DFT (r2SCAN) run on YV₃₁C₃₂ in Pm-3m finished: elastic shear modulus = 215 GPa, Young's modulus = 520 GPa
DFT (r2SCAN) run on Ta2BC in Cmcm, (101) surface finished: work function Φ = 3.98 eV
DFT (r2SCAN) run on Hf₄Ru₅Si in R-3m finished: bulk modulus B_0 = 219 GPa
DFT (r2SCAN) run on CaCu₄P₂ in P4₂/mnm finished: formation energy from the elements = -0.51 eV atom⁻¹
r2SCAN+rVV10 run on Ge₂TeSe₃ in Cmm2 finished: average volume per atom = 27.8 Å^3/atom
hybrid DFT (HSE06) run on Ba₃In₂N₄ in C2/c finished: calculated min. direct gap = 2.04 eV
RPBE run on Cr₃Ir₂Au₂(001) surface in I4/mmm, slab: large finished: adsorption energy of CO calculated with the RPBE functional = -0.18 eV
r2SCAN+rVV10 run on RaCO₃(010) surface in Pmmn finished: E_surf = 0.64 J/m2